Relaxed structures from a DFT study of Si on C's site near the interface of SiO2 on 4H-SiC(11-20)

They can include metastable forms and reference structures, such as a clean host or a free molecule. Learned potentials proposed many of the starting structures, and made any amorphous part.

A periodic cell (C79H4O57Si107, charge -2), relaxed in r2SCAN:
247
Lattice="10.6618 0 0 0 10.0772 0 0.455 0.5969 26.1351" pbc="T T T"
C 8.114 2.125 0.519
Si 2.816 0.16 0.61
C 2.832 2.084 0.59
C 4.56 7.089 0.638
C 6.429 9.53 0.607
Si 8.131 0.223 0.706
Si 4.58 5.2 0.711
C 10.059 7.233 0.728
Si 6.353 7.635 0.654
C 1.094 9.523 0.743
Si 1.028 2.643 0.763
Si 6.343 2.737 0.768
C 0.945 4.541 0.769
C 6.349 4.61 0.807
Si 9.932 5.364 0.777
Si 1.185 7.68 0.874
Si 9.033 2.744 2.135
Si 0.139 0.186 2.218
Si 5.462 0.164 2.158
Si 3.708 2.682 2.186
C 3.698 4.568 2.235
C 7.281 7.123 2.213
Si 3.732 7.726 2.238
Si 9.059 7.786 2.227
C 3.688 9.63 2.185
C 9.026 9.674 2.222
C 0.132 2.071 2.259
C 5.474 2.054 2.256
C 9.04 4.636 2.262
Si 1.924 5.177 2.283
Si 7.261 5.24 2.303
C 1.994 7.049 2.36
Si 2.817 0.185 3.745
C 2.809 2.078 3.738
C 8.148 2.107 3.716
C 6.372 9.635 3.719
Si 8.143 0.213 3.759
Si 1.026 2.699 3.795
Si 6.365 2.701 3.785
C 1.032 4.581 3.812
C 6.364 4.592 3.808
Si 4.591 5.218 3.782
Si 9.924 5.232 3.805
C 4.625 7.119 3.765
C 9.929 7.135 3.776
Si 1.052 7.738 3.82
Si 6.394 7.75 3.764
C 1.042 9.628 3.755
Si 0.152 0.191 5.311
Si 5.482 0.189 5.29
C 0.145 2.082 5.322
C 5.48 2.083 5.314
Si 3.7 2.706 5.298
Si 9.033 2.716 5.296
C 3.704 4.597 5.315
C 9.035 4.604 5.328
Si 1.928 5.226 5.343
Si 7.257 5.231 5.34
C 1.937 7.123 5.341
C 7.268 7.128 5.306
Si 3.716 7.746 5.312
Si 9.041 7.756 5.321
C 3.706 9.636 5.285
C 9.031 9.648 5.297
Si 2.819 0.194 6.842
C 2.814 2.09 6.832
C 8.144 2.093 6.834
C 4.602 7.128 6.841
C 1.04 9.643 6.844
C 6.372 9.642 6.83
Si 8.149 0.198 6.852
Si 1.035 2.714 6.871
Si 6.366 2.713 6.863
C 1.04 4.603 6.871
C 6.37 4.603 6.866
Si 4.595 5.234 6.865
Si 9.927 5.237 6.871
C 9.931 7.134 6.852
Si 1.048 7.754 6.878
Si 6.378 7.754 6.853
Si 0.154 0.201 8.402
Si 5.484 0.198 8.39
C 0.146 2.097 8.403
C 5.478 2.094 8.393
Si 3.699 2.718 8.388
Si 9.032 2.72 8.395
C 3.708 4.607 8.395
C 9.039 4.609 8.394
Si 1.931 5.243 8.42
Si 7.263 5.239 8.41
C 1.936 7.138 8.4
C 7.269 7.135 8.382
Si 3.712 7.755 8.395
Si 9.046 7.759 8.405
C 3.708 9.645 8.37
C 9.037 9.649 8.386
C 2.807 2.096 9.905
C 8.139 2.097 9.921
C 1.048 4.617 9.95
C 6.376 4.609 9.939
Si 9.935 5.246 9.942
C 4.609 7.135 9.912
C 9.941 7.139 9.928
Si 6.383 7.76 9.936
C 1.04 9.658 9.926
C 6.375 9.651 9.92
Si 2.82 10.276 9.927
Si 8.15 10.277 9.945
Si 1.033 2.731 9.963
Si 6.362 2.721 9.951
Si 4.599 5.244 9.95
Si 1.056 7.763 9.97
C 3.715 9.642 11.44
C 5.46 2.103 11.481
C 10.793 2.125 11.506
Si 3.683 2.728 11.451
Si 9.025 2.727 11.468
C 3.71 4.609 11.476
C 9.048 4.615 11.463
Si 1.946 5.276 11.507
Si 7.27 5.251 11.485
C 7.294 7.144 11.451
C 1.942 7.151 11.479
Si 3.714 7.748 11.472
Si 9.078 7.765 11.493
C 9.043 9.655 11.474
Si 5.483 10.282 11.479
Si 10.819 10.293 11.489
C 2.749 2.078 12.913
C 8.095 2.07 12.975
Si 6.346 2.728 13.042
C 6.378 4.618 13.025
Si 4.592 5.224 13.046
Si 9.967 5.282 12.993
C 4.649 7.105 12.954
C 9.972 7.15 13.011
Si 6.389 7.778 12.985
C 1.039 9.687 12.987
C 6.37 9.666 13.008
Si 2.806 10.266 12.982
Si 1.034 2.792 13.073
C 1.101 4.68 13.063
Si 8.161 10.244 13.05
Si 1.154 7.79 13.191
Si 3.602 2.61 14.434
Si 8.949 2.778 14.417
C 9.002 4.638 14.469
Si 7.279 5.354 14.512
C 7.3 7.211 14.513
Si 3.73 7.756 14.48
C 3.725 9.66 14.463
Si 10.851 10.332 14.518
C 5.39 2.068 14.56
C 10.678 2.128 14.551
C 3.748 4.486 14.607
Si 9.083 7.706 14.564
C 9.149 9.573 14.573
Si 5.447 10.257 14.581
Si 1.992 5.286 14.722
H 8.622 9.955 15.455
H 2.897 2.128 15.639
Si 1.753 7.354 15.584
O 4.809 7.343 15.737
O 0.86 4.766 15.819
O 6.263 9.53 15.815
O 1.147 10.167 15.819
O 8.364 2.339 15.908
O 5.506 2.703 15.882
O 6.425 5.042 15.875
Si 9.972 5.249 15.939
O 9.659 6.861 15.906
O 10.888 2.417 16
Si 4.996 4.283 16.005
Si 6.318 7.885 15.965
Si 2.661 9.556 16.014
Si 9.573 2.778 16.924
O 9.472 4.389 17.239
O 1.452 7.092 17.302
O 6.945 7.524 17.43
O 3.333 9.755 17.385
O 4.35 4.53 17.463
O 9.557 2.021 18.32
Si 1.625 7.559 18.814
Si 7.055 8.168 18.916
Si 4.511 4.102 19.001
O 8.486 8.939 19.023
O 5.711 9.062 19.084
O 4.148 2.548 19.231
O 3.198 7.799 19.208
O 0.528 8.731 19.199
O 6.062 4.28 19.422
Si 4.235 8.902 19.748
Si 9.287 2.051 19.902
O 1.296 6.358 19.899
Si 9.821 9.152 19.937
O 3.571 4.989 19.954
O 3.41 10.238 19.972
O 1.732 2.145 20.219
O 7.739 2.387 20.207
O 7.101 7.118 20.155
Si 3.275 1.688 20.267
O 9.778 0.618 20.419
O 10.113 3.153 20.744
Si 6.888 3.675 20.672
Si 2.37 5.612 20.839
Si 0.934 2.978 21.338
O 7.775 4.879 21.273
O 4.614 8.461 21.295
O 9.725 8.384 21.361
O 1.572 4.428 21.597
Si 7.158 6.342 21.569
O 3.704 1.919 21.82
O 5.89 3.264 21.854
O 3.026 6.498 22.037
O 5.671 6.262 22.221
Si 4.409 7.281 22.347
Si 5.009 2.226 22.683
O 8.097 7.005 22.719
O 0.973 2.226 22.8
Si 8.988 8.349 22.783
O 5.874 0.903 22.982
O 8.001 9.585 23.117
Si 7.18 0.656 23.901
O 8.062 2.025 23.929
O 4.396 7.883 23.866
O 10.126 8.282 23.951
O 4.57 2.878 24.087
O 10.05 3.76 24.054
Si 0.864 3.098 24.155
O 2.236 3.979 24.339
O 7.606 4.565 24.431
Si 8.647 3.299 24.738
Si 3.648 3.659 25.13
Si 3.972 8.347 25.341
Si 10.31 8.982 25.387
O 6.481 10.464 25.372
O 4.317 5.097 25.534
Si 7.781 5.802 25.494
O 7.464 7.427 25.46
O 0.982 9.955 25.512
O 3.877 9.989 25.466
O 9.166 10.124 25.521
O 0.763 2.446 25.644
H 6.033 2.888 25.742
O 9.391 5.66 25.673
O 2.483 7.745 25.692
H 1.925 5.532 26.032

A periodic cell (C79H4O57Si107, charge -1, net moment 1 μB), relaxed in r2SCAN:
247
Lattice="10.6618 0 0 0 10.0772 0 0.455 0.5969 26.1351" pbc="T T T"
C 8.113 2.123 0.52
Si 2.813 0.158 0.609
C 2.831 2.083 0.589
C 4.556 7.087 0.64
C 6.427 9.527 0.605
Si 8.127 0.221 0.705
Si 4.578 5.198 0.713
C 10.055 7.231 0.733
Si 6.349 7.632 0.653
C 1.092 9.521 0.747
Si 1.027 2.641 0.763
Si 6.341 2.734 0.768
C 0.941 4.539 0.773
C 6.345 4.606 0.81
Si 9.929 5.362 0.779
Si 1.181 7.678 0.879
Si 9.03 2.742 2.134
Si 0.134 0.184 2.218
Si 5.457 0.163 2.156
Si 3.705 2.68 2.185
C 3.693 4.566 2.239
C 7.275 7.121 2.217
Si 3.726 7.724 2.24
Si 9.053 7.784 2.229
C 3.683 9.628 2.187
C 9.021 9.672 2.224
C 0.128 2.069 2.26
C 5.471 2.052 2.258
C 9.035 4.634 2.266
Si 1.919 5.175 2.285
Si 7.256 5.237 2.304
C 1.988 7.047 2.367
Si 2.811 0.183 3.745
C 2.803 2.076 3.741
C 8.143 2.105 3.719
C 6.365 9.633 3.722
Si 8.137 0.212 3.758
Si 1.021 2.697 3.794
Si 6.36 2.699 3.784
C 1.025 4.579 3.817
C 6.358 4.59 3.812
Si 4.585 5.216 3.784
Si 9.918 5.23 3.806
C 4.617 7.117 3.773
C 9.921 7.133 3.782
Si 1.044 7.736 3.824
Si 6.386 7.748 3.765
C 1.036 9.626 3.76
Si 0.144 0.188 5.31
Si 5.475 0.187 5.287
C 0.138 2.08 5.326
C 5.473 2.081 5.317
Si 3.694 2.704 5.297
Si 9.026 2.714 5.295
C 3.696 4.595 5.321
C 9.027 4.602 5.333
Si 1.921 5.224 5.344
Si 7.249 5.229 5.34
C 7.259 7.126 5.313
Si 3.707 7.744 5.316
Si 9.032 7.755 5.321
C 3.698 9.634 5.29
C 9.023 9.646 5.301
C 1.928 7.12 5.353
Si 2.81 0.192 6.84
Si 8.139 0.197 6.849
C 2.806 2.088 6.837
C 8.136 2.091 6.838
C 1.031 9.641 6.85
C 6.362 9.64 6.834
Si 1.027 2.712 6.868
Si 6.358 2.711 6.861
C 1.032 4.601 6.877
C 6.361 4.601 6.871
Si 4.585 5.231 6.866
Si 9.917 5.235 6.87
C 4.59 7.126 6.855
C 9.92 7.132 6.86
Si 1.037 7.752 6.884
Si 6.366 7.752 6.855
Si 5.473 0.196 8.386
Si 10.805 0.199 8.398
C 5.469 2.092 8.396
C 10.799 2.095 8.407
Si 3.691 2.716 8.385
Si 9.023 2.718 8.391
C 3.698 4.605 8.403
C 9.028 4.607 8.399
Si 1.921 5.24 8.421
Si 7.251 5.237 8.409
C 1.922 7.135 8.421
C 7.253 7.133 8.393
Si 3.699 7.753 8.403
Si 9.031 7.758 8.403
C 3.697 9.642 8.376
C 9.026 9.647 8.389
C 2.799 2.094 9.91
C 8.128 2.096 9.925
Si 6.352 2.719 9.947
C 6.364 4.607 9.945
Si 9.921 5.243 9.94
C 4.587 7.132 9.939
C 9.921 7.137 9.936
Si 6.362 7.759 9.938
C 6.361 9.649 9.924
C 1.029 9.655 9.931
Si 2.81 10.274 9.922
Si 8.137 10.277 9.938
Si 1.024 2.729 9.958
C 1.037 4.617 9.958
Si 4.588 5.24 9.952
Si 1.037 7.763 9.978
Si 3.677 2.724 11.449
C 3.705 9.638 11.445
C 5.453 2.102 11.486
C 10.78 2.12 11.504
Si 9.012 2.724 11.465
C 3.701 4.609 11.488
C 9.035 4.613 11.467
Si 7.255 5.247 11.485
Si 1.934 5.264 11.508
C 1.92 7.149 11.521
C 7.26 7.141 11.466
Si 3.696 7.748 11.496
Si 9.042 7.766 11.481
C 9.028 9.654 11.473
Si 5.474 10.282 11.475
Si 10.802 10.295 11.475
C 2.742 2.07 12.916
C 8.09 2.072 12.983
Si 6.342 2.73 13.04
C 6.371 4.621 13.034
Si 9.948 5.271 12.99
C 4.601 7.105 13.02
C 9.928 7.145 13.003
Si 6.372 7.777 13.003
C 1.023 9.69 12.983
C 6.362 9.663 13.009
Si 8.151 10.247 13.043
Si 2.798 10.264 12.966
Si 1.022 2.775 13.061
C 1.086 4.659 13.061
Si 4.583 5.212 13.058
Si 1.047 7.806 13.151
Si 3.605 2.592 14.432
Si 8.947 2.777 14.426
C 9 4.64 14.478
Si 7.271 5.35 14.521
C 7.291 7.211 14.53
C 3.736 9.677 14.456
Si 10.828 10.335 14.509
C 5.395 2.07 14.56
C 10.681 2.128 14.554
C 3.748 4.46 14.616
Si 9.062 7.714 14.558
Si 3.813 7.8 14.593
C 9.135 9.576 14.568
Si 5.473 10.271 14.576
Si 2.005 5.225 14.679
Si 1.792 7.35 15.5
H 8.614 9.961 15.452
H 2.906 2.101 15.642
O 0.883 4.837 15.83
O 4.845 7.375 15.83
O 6.282 9.55 15.816
O 1.121 10.095 15.81
O 8.385 2.341 15.923
O 5.517 2.692 15.883
O 6.415 5.042 15.881
Si 9.973 5.263 15.936
O 9.71 6.885 15.875
O 10.916 2.441 15.994
Si 4.998 4.264 16.022
Si 6.368 7.911 16.005
Si 2.691 9.678 15.996
Si 9.596 2.787 16.934
O 9.496 4.403 17.238
O 1.505 7.189 17.189
O 7.014 7.545 17.445
O 3.359 9.847 17.359
O 4.35 4.514 17.471
O 9.582 2.028 18.323
Si 1.671 7.578 18.747
Si 7.088 8.179 18.944
Si 4.546 4.082 19.01
O 8.516 8.951 19.045
O 3.24 7.831 19.13
O 5.736 9.069 19.078
O 4.168 2.533 19.235
O 0.55 8.711 19.162
O 6.104 4.246 19.398
O 1.362 6.329 19.772
Si 4.266 8.906 19.758
Si 9.316 2.044 19.911
Si 9.864 9.148 19.943
O 3.63 4.989 19.962
O 3.42 10.231 19.962
O 1.751 2.153 20.213
O 7.767 2.364 20.223
O 7.112 7.116 20.163
Si 3.289 1.682 20.276
O 9.841 0.617 20.41
O 10.131 3.163 20.734
Si 6.91 3.656 20.673
Si 2.396 5.616 20.794
Si 0.952 2.993 21.33
O 7.78 4.872 21.273
O 4.636 8.455 21.289
O 9.768 8.379 21.364
O 1.579 4.453 21.556
Si 7.164 6.333 21.578
O 3.713 1.903 21.825
O 5.89 3.255 21.839
O 3.018 6.529 21.988
O 5.673 6.258 22.223
Si 4.41 7.278 22.346
Si 5.019 2.22 22.687
O 8.111 7.006 22.711
O 0.988 2.249 22.79
Si 9.007 8.347 22.781
O 5.887 0.899 22.98
O 8.02 9.588 23.102
Si 7.194 0.65 23.9
O 8.068 2.024 23.928
O 4.381 7.876 23.863
O 10.135 8.277 23.955
O 4.576 2.882 24.084
O 10.051 3.762 24.051
Si 0.866 3.106 24.154
O 2.239 3.985 24.337
O 7.604 4.564 24.431
Si 8.648 3.3 24.738
Si 3.65 3.659 25.129
Si 3.965 8.343 25.342
Si 10.309 8.979 25.391
O 6.484 10.455 25.366
O 4.317 5.096 25.535
Si 7.778 5.799 25.497
O 7.46 7.423 25.461
O 0.979 9.953 25.517
O 3.875 9.985 25.467
O 9.162 10.12 25.521
O 0.765 2.446 25.64
H 6.029 2.881 25.744
O 9.388 5.656 25.677
O 2.479 7.741 25.698
H 1.923 5.532 26.037

A periodic cell (C79H4O57Si107), relaxed in r2SCAN:
247
Lattice="10.6618 0 0 0 10.0772 0 0.455 0.5969 26.1351" pbc="T T T"
C 8.101 2.114 0.52
Si 2.807 0.159 0.618
C 2.832 2.082 0.572
C 6.419 9.519 0.627
Si 8.118 0.213 0.716
Si 4.571 5.194 0.718
C 4.552 7.083 0.656
C 10.051 7.224 0.738
Si 6.345 7.625 0.664
Si 1.026 2.637 0.765
Si 6.329 2.726 0.768
C 0.934 4.533 0.771
C 6.336 4.598 0.812
Si 9.921 5.355 0.779
C 1.088 9.517 0.755
Si 1.178 7.672 0.882
Si 9.022 2.731 2.132
Si 0.128 0.173 2.224
Si 5.448 0.15 2.168
Si 3.699 2.671 2.18
C 3.685 4.555 2.237
C 7.27 7.108 2.222
Si 9.047 7.772 2.233
C 3.674 9.619 2.196
C 9.015 9.66 2.23
C 5.462 2.039 2.257
C 0.122 2.058 2.257
C 9.027 4.622 2.262
Si 1.912 5.165 2.283
Si 7.249 5.224 2.305
Si 3.719 7.715 2.25
C 1.982 7.035 2.368
Si 2.801 0.168 3.75
C 2.794 2.06 3.736
C 8.134 2.088 3.717
C 6.357 9.616 3.729
Si 8.128 0.195 3.76
Si 1.012 2.681 3.79
Si 6.351 2.683 3.782
C 1.016 4.563 3.811
C 6.348 4.573 3.81
Si 4.577 5.2 3.781
Si 9.909 5.213 3.802
C 4.61 7.101 3.778
C 9.914 7.115 3.784
Si 1.035 7.72 3.823
Si 6.378 7.732 3.768
C 1.027 9.61 3.764
Si 0.133 0.167 5.31
Si 5.464 0.166 5.29
C 0.128 2.058 5.319
C 5.463 2.059 5.314
Si 3.684 2.683 5.291
Si 9.016 2.693 5.29
C 3.687 4.574 5.315
C 9.017 4.58 5.326
Si 1.912 5.203 5.333
Si 7.241 5.208 5.334
C 1.919 7.099 5.349
C 7.249 7.104 5.314
Si 3.697 7.724 5.317
Si 9.021 7.733 5.319
C 3.687 9.613 5.297
C 9.013 9.624 5.303
Si 2.798 0.164 6.845
Si 8.126 0.171 6.846
C 2.795 2.06 6.832
C 8.124 2.065 6.836
C 6.349 9.614 6.838
Si 1.016 2.685 6.855
Si 6.347 2.685 6.855
C 1.021 4.573 6.861
C 6.351 4.574 6.864
Si 4.577 5.205 6.855
Si 9.908 5.209 6.858
C 4.579 7.1 6.858
C 9.908 7.105 6.857
Si 1.025 7.726 6.875
Si 6.354 7.726 6.851
C 1.019 9.614 6.853
C 5.457 2.06 8.394
C 10.786 2.061 8.393
Si 3.68 2.683 8.375
Si 9.011 2.687 8.384
C 3.688 4.573 8.389
C 9.017 4.575 8.387
Si 1.913 5.207 8.391
Si 7.241 5.207 8.396
C 1.909 7.101 8.409
C 7.239 7.102 8.391
Si 3.686 7.721 8.403
Si 9.016 7.728 8.394
C 3.683 9.61 8.391
C 9.011 9.617 8.389
Si 5.458 10.243 8.385
Si 10.791 10.244 8.396
C 2.788 2.054 9.906
C 8.114 2.061 9.926
Si 1.011 2.683 9.932
Si 6.341 2.684 9.938
C 1.026 4.573 9.919
C 6.356 4.572 9.932
Si 4.581 5.205 9.929
Si 9.913 5.209 9.914
C 4.571 7.097 9.947
C 9.905 7.103 9.929
Si 6.345 7.724 9.931
C 1.015 9.616 9.938
C 6.342 9.614 9.928
Si 2.794 10.234 9.938
Si 8.12 10.243 9.93
Si 1.023 7.729 9.955
Si 3.672 2.676 11.434
C 9.029 4.573 11.444
Si 1.927 5.224 11.437
C 5.447 2.062 11.486
C 10.763 2.06 11.476
Si 9 2.686 11.46
C 3.7 4.566 11.463
Si 7.253 5.206 11.459
C 1.898 7.112 11.492
C 7.239 7.1 11.463
Si 3.675 7.706 11.508
Si 9.018 7.733 11.464
C 3.683 9.595 11.489
C 9.007 9.62 11.471
Si 5.452 10.244 11.474
Si 10.788 10.236 11.484
C 2.73 2.012 12.907
Si 9.945 5.239 12.938
C 8.087 2.058 13.021
Si 1.016 2.717 12.985
Si 6.323 2.678 13.047
C 1.064 4.583 12.975
C 6.396 4.571 13.019
Si 4.624 5.185 13.002
C 9.897 7.11 12.997
Si 6.335 7.74 12.992
C 0.996 9.615 13.035
C 6.346 9.626 12.999
Si 2.759 10.196 13.023
Si 8.123 10.232 13.023
C 4.57 7.069 13.051
Si 1.023 7.695 13.148
Si 2.142 5.401 14.292
Si 3.568 2.605 14.397
Si 8.991 2.776 14.445
C 10.727 2.127 14.5
C 3.775 4.461 14.545
C 9.061 4.651 14.476
Si 7.293 5.319 14.495
C 7.256 7.173 14.511
Si 9.001 7.741 14.514
C 3.694 9.491 14.546
C 9.069 9.588 14.535
Si 10.772 10.303 14.54
C 5.327 1.992 14.569
Si 5.458 10.167 14.565
Si 3.722 7.571 14.726
H 8.541 9.95 15.426
H 2.808 2.239 15.622
O 1.064 5.623 15.618
Si 1.586 7.436 15.728
O 0.445 2.691 15.84
O 6.246 9.465 15.832
O 5.452 2.649 15.884
O 6.461 4.954 15.853
Si 10.03 5.429 15.854
O 9.618 7 15.893
O 4.835 7.25 15.921
O 3.391 9.97 15.902
O 8.563 2.422 16.014
Si 5.001 4.253 15.979
Si 6.356 7.826 16.013
O 0.84 10.068 15.982
Si 2.177 0.545 16.819
Si 9.839 2.916 16.91
O 9.849 4.54 17.193
O 4.339 4.595 17.4
O 1.366 7.395 17.37
O 7.069 7.46 17.425
O 9.894 2.168 18.306
Si 1.612 7.759 18.917
Si 7.165 8.093 18.921
Si 4.515 4.326 18.978
O 8.544 8.942 19.003
O 3.178 8.149 19.061
O 5.789 8.924 19.071
O 3.908 2.895 19.329
O 0.55 8.919 19.312
O 6.081 4.358 19.35
O 3.873 10.487 19.665
Si 9.384 2.178 19.846
O 3.732 5.434 19.836
Si 4.351 8.981 19.792
O 1.373 6.519 19.947
O 7.826 2.541 19.962
Si 9.791 9.253 20.002
O 7.233 7.072 20.163
Si 3.305 1.751 20.268
O 1.699 1.893 20.285
O 9.68 0.72 20.42
Si 6.895 3.697 20.584
O 10.204 3.237 20.74
Si 2.47 5.699 20.816
Si 1.016 2.938 21.316
O 7.748 4.845 21.318
O 4.513 8.545 21.338
O 1.826 4.333 21.359
O 9.704 8.464 21.398
Si 7.2 6.331 21.6
O 5.878 3.146 21.686
O 3.698 1.831 21.833
O 3.034 6.52 22.095
O 5.684 6.343 22.183
Si 4.412 7.325 22.391
Si 5.017 2.21 22.662
O 8.148 6.977 22.738
O 1.006 2.279 22.802
Si 8.984 8.356 22.83
O 5.867 0.898 23.012
O 7.96 9.556 23.155
Si 7.171 0.652 23.937
O 8.057 2.018 23.927
O 4.425 7.911 23.895
O 4.587 2.967 24.013
O 10.037 3.759 24.049
O 10.137 8.287 23.967
Si 0.856 3.122 24.17
O 2.228 4.004 24.332
O 7.591 4.559 24.432
Si 8.636 3.294 24.743
Si 3.651 3.674 25.109
Si 3.969 8.353 25.372
Si 10.304 8.982 25.409
O 6.467 10.473 25.4
O 4.309 5.11 25.531
Si 7.769 5.793 25.502
O 7.451 7.418 25.465
O 0.971 9.957 25.528
O 3.873 9.992 25.477
O 9.149 10.115 25.528
O 0.758 2.448 25.642
H 6.012 2.884 25.742
O 9.38 5.651 25.675
O 2.48 7.745 25.697
H 1.916 5.528 26.037

A periodic cell (C79H4O57Si107), relaxed in r2SCAN:
247
Lattice="10.6618 0 0 0 10.0772 0 0.455 0.5969 26.1351" pbc="T T T"
C 8.101 2.122 0.519
Si 2.809 0.161 0.614
C 2.825 2.085 0.573
C 6.415 9.53 0.624
Si 8.117 0.221 0.718
Si 4.571 5.199 0.723
C 4.555 7.085 0.673
C 10.055 7.227 0.747
Si 6.343 7.633 0.664
Si 1.017 2.635 0.75
Si 6.328 2.733 0.764
C 0.93 4.534 0.764
C 6.334 4.604 0.809
Si 9.919 5.359 0.776
C 1.092 9.519 0.753
Si 1.181 7.674 0.884
Si 9.02 2.734 2.128
Si 0.127 0.175 2.217
Si 5.447 0.155 2.164
C 0.119 2.059 2.246
Si 3.696 2.672 2.177
C 3.683 4.554 2.236
C 7.273 7.113 2.217
Si 9.048 7.775 2.233
C 3.675 9.621 2.191
C 9.016 9.662 2.226
C 5.46 2.042 2.251
C 9.026 4.624 2.258
Si 1.911 5.164 2.277
Si 7.249 5.229 2.3
Si 3.72 7.717 2.253
C 1.986 7.034 2.364
Si 2.8 0.169 3.742
C 2.792 2.06 3.73
C 8.132 2.089 3.709
C 6.357 9.617 3.721
Si 8.127 0.197 3.753
Si 1.011 2.681 3.78
Si 6.35 2.684 3.774
C 1.016 4.562 3.805
C 6.348 4.573 3.804
Si 4.577 5.2 3.777
Si 9.91 5.214 3.796
C 4.613 7.1 3.774
C 9.916 7.115 3.776
Si 1.036 7.719 3.813
Si 6.38 7.733 3.76
C 1.028 9.609 3.754
Si 0.133 0.166 5.297
Si 5.464 0.165 5.279
C 0.127 2.057 5.309
C 5.462 2.058 5.305
Si 3.684 2.681 5.283
Si 9.016 2.691 5.279
C 3.687 4.571 5.31
C 9.017 4.577 5.318
Si 1.913 5.2 5.327
Si 7.242 5.206 5.326
C 1.923 7.096 5.332
C 7.253 7.102 5.301
Si 3.7 7.722 5.304
Si 9.023 7.732 5.305
C 3.688 9.611 5.285
C 9.014 9.623 5.29
Si 2.798 0.162 6.83
Si 8.127 0.168 6.829
C 2.794 2.057 6.823
C 8.124 2.061 6.821
Si 1.017 2.681 6.846
Si 6.348 2.682 6.844
Si 4.578 5.201 6.848
Si 9.909 5.204 6.848
C 4.585 7.096 6.838
C 9.914 7.101 6.836
Si 1.028 7.722 6.849
Si 6.358 7.723 6.834
C 1.021 9.61 6.835
C 6.351 9.611 6.823
C 1.022 4.569 6.858
C 6.352 4.57 6.855
C 5.457 2.055 8.381
C 10.788 2.058 8.385
Si 3.681 2.678 8.366
Si 9.011 2.682 8.367
C 3.689 4.566 8.384
C 9.019 4.569 8.376
Si 1.915 5.2 8.39
Si 7.243 5.2 8.385
C 1.92 7.094 8.37
C 7.247 7.096 8.368
Si 3.693 7.716 8.373
Si 9.022 7.721 8.367
C 3.685 9.605 8.372
C 9.014 9.61 8.365
Si 5.46 10.238 8.369
Si 10.792 10.241 8.374
C 2.79 2.049 9.896
C 8.115 2.053 9.901
Si 1.015 2.682 9.927
Si 6.342 2.676 9.925
C 1.029 4.568 9.931
C 6.355 4.564 9.922
Si 4.58 5.195 9.923
Si 9.915 5.197 9.905
C 4.583 7.088 9.904
C 9.922 7.091 9.891
Si 1.034 7.716 9.893
Si 6.354 7.717 9.901
C 1.018 9.609 9.913
C 6.344 9.607 9.908
Si 2.796 10.23 9.916
Si 8.121 10.237 9.901
Si 3.67 2.668 11.431
Si 9.001 2.676 11.435
C 9.027 4.56 11.434
C 1.928 7.089 11.413
C 7.267 7.091 11.416
Si 9.024 7.716 11.412
C 9.012 9.604 11.431
Si 10.779 10.262 11.443
C 5.446 2.055 11.474
C 10.766 2.067 11.469
C 3.695 4.556 11.464
Si 1.926 5.194 11.475
Si 7.252 5.197 11.45
Si 3.708 7.698 11.451
C 3.688 9.585 11.463
Si 5.454 10.237 11.455
C 2.741 2.006 12.907
Si 9.941 5.198 12.949
C 4.676 7.039 12.933
C 9.904 7.081 12.928
Si 0.977 7.785 12.868
C 8.09 2.022 12.963
Si 1.009 2.678 13.021
Si 6.345 2.681 13.022
C 1.065 4.549 13.024
C 6.378 4.566 13.009
Si 4.592 5.15 13.018
Si 6.41 7.724 12.95
C 6.335 9.612 12.982
C 0.99 9.654 12.983
Si 2.783 10.209 12.999
Si 8.114 10.2 12.977
Si 3.613 2.521 14.424
Si 8.952 2.713 14.415
C 10.688 2.049 14.543
C 9.017 4.583 14.459
Si 7.283 5.291 14.492
C 7.302 7.151 14.505
Si 3.992 7.722 14.493
Si 9.066 7.655 14.5
C 9.038 9.513 14.466
C 3.777 9.582 14.536
Si 10.704 10.257 14.504
C 5.413 2.022 14.563
C 3.754 4.395 14.583
Si 1.967 5.018 14.645
Si 5.521 10.23 14.581
Si 1.903 7.191 14.776
H 8.533 9.881 15.366
H 2.9 2.05 15.622
O 9.76 6.847 15.817
O 4.887 7.317 15.836
O 6.308 9.503 15.832
O 8.415 2.278 15.924
O 5.51 2.655 15.887
O 0.91 4.793 15.884
O 6.429 4.99 15.852
Si 9.992 5.218 15.917
O 3.186 9.723 15.895
O 0.289 2.385 15.968
Si 5.001 4.235 15.992
Si 6.42 7.861 16.008
O 0.6 9.849 15.986
Si 1.824 8.836 16.241
Si 9.637 2.729 16.925
O 9.504 4.351 17.215
O 4.349 4.591 17.414
O 7.09 7.558 17.46
O 1.663 8.072 17.63
O 9.672 1.982 18.33
Si 4.532 4.318 18.987
Si 7.271 8.175 18.962
O 8.713 8.936 19.033
Si 1.776 8.002 19.219
O 5.938 9.083 19.194
O 4.076 2.823 19.31
O 6.085 4.459 19.393
O 3.379 8.058 19.453
O 0.735 9.145 19.706
O 3.789 10.463 19.704
O 3.644 5.33 19.844
Si 9.294 2.164 19.893
O 7.742 2.539 20.049
O 1.367 6.615 19.954
Si 4.519 9.072 19.968
Si 9.849 9.32 20.15
O 1.746 2.065 20.227
O 7.29 7.129 20.188
Si 3.333 1.79 20.273
O 9.598 0.762 20.602
Si 6.87 3.757 20.625
O 10.182 3.277 20.65
Si 2.448 5.765 20.828
Si 0.985 3.035 21.279
O 7.784 4.875 21.327
O 1.714 4.468 21.432
O 9.673 8.439 21.47
O 4.746 8.701 21.523
Si 7.223 6.355 21.607
O 5.833 3.266 21.739
O 3.706 1.86 21.841
O 3.079 6.646 22.039
O 5.691 6.336 22.146
Si 4.479 7.375 22.418
O 0.981 2.332 22.749
Si 5.017 2.258 22.677
O 8.119 6.969 22.803
Si 8.955 8.344 22.896
O 5.895 0.958 22.995
O 7.937 9.55 23.197
Si 7.173 0.68 23.943
O 8.088 2.024 23.929
O 4.578 2.961 24.047
O 4.472 7.857 23.953
O 10.128 8.269 24.007
Si 0.856 3.14 24.144
O 10.039 3.788 24.051
O 2.231 4.016 24.323
O 7.588 4.56 24.436
Si 8.645 3.307 24.747
Si 3.64 3.686 25.123
Si 3.976 8.346 25.395
Si 10.306 8.987 25.43
O 6.463 10.507 25.404
O 4.302 5.119 25.539
Si 7.764 5.801 25.498
O 7.444 7.426 25.467
O 0.976 9.956 25.527
O 3.877 9.986 25.477
O 9.154 10.123 25.537
O 0.765 2.45 25.613
H 6.013 2.895 25.737
O 9.374 5.665 25.675
O 2.481 7.744 25.7
H 1.911 5.532 26.03
